DD-RSH-CAM predicts that interstitial Cu in ZrO2 (Pca21) (remark: a lower state may be missing; the carriers may be the host's own; this method missed its lab check on levels) has a photoluminescence linewidth at room temperature for recombination of a valence-band hole with the defect in charge state +1 of 0.78 eV.